Simulation summary

formula & space group & system & method & remark & highest zone-center phonon frequency [cm-1] \\
\hline
Fe2NiZnC & No. 123 & - & PET-OMat-S (machine-learned potential) & without LO-TO splitting & 666 \\
Ba3Tb2O5Cl2 & I4/mmm & - & SevenNet-l3i5 (machine-learned potential) & without LO-TO splitting & 669 \\
LiScHfCoCu2Al3 & No. 6 & - & PBEsol & without LO-TO splitting & 389 \\
Sc3AuGa3Ge2 & No. 189 & - & MACE-MPA-0 (machine-learned potential) & without LO-TO splitting & 222 \\
SrCaPt6In4 & No. 191 & - & PET-MAD-S 1.6 (machine-learned potential) & without LO-TO splitting & 233 \\
ZnGeTe2 & No. 123 & - & PET-OMAD-S (machine-learned potential) & without LO-TO splitting & 121 \\
In4GaPSb4 & No. 160 & - & PET-OMat-S (machine-learned potential) & without LO-TO splitting & 284 \\
Hg2Mg5S4Se3 & No. 160 & - & PET-OMAD-S (machine-learned potential) & without LO-TO splitting & 366 \\
C6H8N2O2 & No. 14 & - & HSE06+D3(BJ) & without LO-TO splitting & 3218 \\
VAg3 & No. 139 & - & PBEsol & not the ground state; without LO-TO splitting & 204 \\
copper(II) hexafluorozirconate & No. 87 & - & SevenNet-l3i5 (machine-learned potential) & without LO-TO splitting & 646 \\
ordered ZnS0.5Se0.5 & No. 160 & - & PBEsol & without LO-TO splitting & 301 \\
La2Y3ScS9 & No. 156 & - & SevenNet-0+D3(BJ) (machine-learned potential) & without LO-TO splitting & 288 \\
MoAu5 & P-62m & - & PBEsol & without LO-TO splitting & 173 \\
HgCdSTe & R3m & - & vdW-DF2 & without LO-TO splitting & 221 \\
BaAg2 & P6/mmm & - & r2SCAN & without LO-TO splitting & 127 \\
V2Ga & Cmcm & - & LDA & without LO-TO splitting & 342 \\
NbWCo3 & No. 9 & - & PET-OMat-S (machine-learned potential) & without LO-TO splitting & 308 \\
SrLi2Pt & No. 63 & - & PET-OMat-S (machine-learned potential) & without LO-TO splitting & 386 \\
C6H16Al2Cl4N2 & No. 2 & pressurized to 1 GPa & PET-OMAD-S+D3(BJ) (machine-learned potential) & without LO-TO splitting & 3057 \\
Co5Fe3 & No. 65 & - & PBEsol & without LO-TO splitting & 314 \\
CsSnSb & P63mc & - & PBEsol & without LO-TO splitting & 166 \\
PbHgS2 & No. 156 & - & PET-OMat-S (machine-learned potential) & without LO-TO splitting & 272 \\
ordered Rb0.5K0.5As3 & No. 97 & - & PBEsol & without LO-TO splitting & 336 \\